orthorhombic CaAuSn [Imm2], r2SCAN structure, axes a < b < c
functional: r2SCAN with spin–orbit coupling + Boltzmann transport with a constant mean free path
remark: the same calculation in r2SCAN missed its lab check; a component's sign depends on the scattering that is assumed; so anisotropic that a polycrystal's value can lie far from the mean
low-field ordinary Hall constant at 295 K for a field applied along the a direction (positive if hole-like): -5.56 ×10⁻¹⁰ m³/C
ordinary Hall coefficient R0 at 295 K in a weak field parallel to b (negative for electron-like carriers): 17.1 ×10⁻¹⁰ m³/C
295 K low-field ordinary Hall coefficient (B along c, electrons negative, holes positive): -9.39 ×10⁻¹⁰ m³/C
direction-averaged ordinary low-field Hall coefficient RH at 295 K (negative for electrons): 0.729 ×10⁻¹⁰ m³/C

the gas-phase reaction TiF4(py) → TiF4 + pyridine, py: pyridine
functional: a collision-limit estimate on CCSD(T)//PBE0-D3(BJ)
remark: not checked against measurements
log10 of an upper bound on the high-pressure rate constant in s⁻¹ at 200 °C: 7.6
log10 of an upper bound on the high-pressure rate constant in s⁻¹ at 300 °C: 9.3
log10 of an upper bound on the high-pressure rate constant in s⁻¹ at 400 °C: 10.6

alpha-quartz SiO2 [P3221], S on O's site
functional: r2SCAN with HSE06 band edges
remark: such peaks were too low in GaN
photoluminescence peak energy for radiative recombination of a conduction-band electron with the defect in charge state +1: 5.04 eV

pristine Mo(110), reaction MoCl5 → MoCl4* + Cl* at a full inhibitor layer of pyridine (bound by pyridine → C5H4N* + ½ H2; 4.6 per nm²), 1.54 nm² cell, gas at 10 Pa
functional: transition-state theory on r2SCAN+rVV10
remark: not checked against measurements; each molecule is taken to wait as the bound ion; other bonds change too; the adsorbed precursor is ionized, so this holds only at about one per cell; the product can fall back, so it assumes a further step that takes 1 s; with estimated vibrations
log10 of the net turnover frequency in s⁻¹ at 250 °C, neglecting competing reactions: -3.0
log10 of the net turnover frequency in s⁻¹ at 400 °C, neglecting competing reactions: -2.6
log10 of the net turnover frequency in s⁻¹ at 550 °C, neglecting competing reactions: -2.4

rhombohedral ZnInGaO4 [R3m], vacancy on O's site, ordered model, (3 Ga + 1 Zn)-coordinated O site, charge +2, no free-carrier scattering, 1e20 defects/cm³, 300 K, relaxation-time approximation
functional: PBEsol (partly with r2SCAN force constants) + T-matrix and Boltzmann transport
remark: the same calculation in r2SCAN missed its lab check on dopants that give free carriers; the defect's scattering is probably a little low; the change in the bonds probably reaches beyond the atoms calculated; the real, disordered material conducts heat much less well; a lower structure may have been missed; this charge state may not be the stable one
frequency at which the cumulative κL reaches 50% of its total: 1.3 THz
cutoff phonon mean free path for 50% accumulation of κ_lat: 230 nm

Σ5 (430)/(100)[001] asymmetric tilt grain boundary in bcc Nb
functional: r²SCAN
remark: not checked against measurements
bulk cleavage energy on the grain boundary planes: 4.74 J/m2

Ru(PF3)5(ads) → Ru(PF3)4(ads) + PF3(ads) on O-covered Ru(0001), initial O coverage 7.5 atoms nm⁻², 1.59 nm² cell
functional: harmonic transition-state theory on RPBE//rev-vdW-DF2
log10 of the reactive uptake coefficient at 300 °C, excluding site blocking by the layer: -27.7

silicon (001) (clean, 2x1 reconstruction), gain peak (mostly the Si-H stretch of SiH bonded to two Cl and Ge) in the infrared difference spectrum (after less before, reacting groups only, field normal to the surface, 20 cm-1 line width) of the step SiH2Cl2(g) → SiHCl2* + H* (at neighbouring atoms of two dimers in one row (bare Ge and bare Ge)), 2.4 nm² cell
functional: r2SCAN+rVV10
remark: not checked against measurements; this method's intensities are noisy on Si and Ge, and weak ones by twofold or more; the product may have lower forms
increase in IIR per cell, reported as one line of the same peak amplitude: 12 km/mol

clean m-HfO2(001), surface O atom (bonded to 4 Hf; 2.9 Å below the adsorbate-free surface's top heavy atom) beside intact adsorbed acetylacetone (enol), coverage 0.95 per nm²
functional: PBEsol ΔSCF on r2SCAN+rVV10 geometries
remark: its lab check passed, but had no case like this; the surface is metastable, as it has a lower form; at best metastable, as a reacted form is lower; a bond of the surface opens
O 1s BE (vs. E_vac of the adsorbate-free surface, one-point calibration to experiment): 536.04 eV
O 1s BE shift from the substrate signal: -0.15 eV

non-crystalline In-Ga oxide of metal composition In:Ga = 3:1, Ga atom (bonded to 5 O; to 4 O without the defect; 3.59 Å from the defect) at an O vacancy holding one H (charge -1; as H on metal; the missing O was bonded to 2 In and 1 Ga; nearest metals In at 2.0 Å, In at 2.0 Å, In at 3.4 Å, In at 3.4 Å and In at 3.5 Å)
functional: r²SCAN
remark: not checked against measurements; a learned potential made the glass; metals trap two of the electrons, and in HSE06 such forms are almost never as stable as charge +1; without the cell's charged background, about 0.2 eV higher per unit of positive charge; with the core hole its sign may differ
Ga 1s XPS binding energy shift (initial-state approximation) referenced to the mean of all Ga sites in the defect-free film: -0.30 eV
initial-state Ga 1s core-level shift (CLS) from the same atom's binding energy in the pristine structure: -0.33 eV

single C dopant replacing a host atom 4.4 Å under the W(110) surface, C relaxes off the site
functional: RPBE on rescaled rev-vdW-DF2 geometries
remark: the same calculation in rev-vdW-DF2 missed its lab check on pure metals
substitution energy of C for W (C referenced to gas-phase CH4 minus 2 H2, W to solid W): 4.49 eV

AlN(10-10) with NH2 and H coadsorbed one per site on all first-layer Al and N atoms respectively, band of the antisymmetric N-H stretch of weakly hydrogen-bonded NH2 bonded to Al (6 modes per cell), 0.9 nm² cell
functional: GGA-PBEsol
mean harmonic wavenumber weighted by IR intensity: 3466 cm^-1

bare Ir(111) surface, C atom (bonded to H and 2 C, and to Ir of the surface; C-C 1.49 to 1.52 Å, C-surface Ir 2.19 Å) of intact adsorbed RuCp2, coverage 0.98 per nm²
functional: PBEsol ΔSCF on r2SCAN+rVV10 geometries
remark: its lab check passed, but had no case like this; partly dissociated, with a bond stretched by over 18%; at best metastable, as a reacted form is lower
C 1s core-electron binding energy (CEBE) from EF on a scale anchored to one measured line: 284.20 eV

wurtzite GaN containing 16.7 at.% lanthanum relative to total cations, (0001) film at +3% biaxial strain, one quasi-random Ga40La8N48 cell
functional: GGA-PBEsol
remark: not checked against measurements
clamped static relative permittivity perpendicular to the c axis: 14.53
κ33 (static, fixed strain): 16.01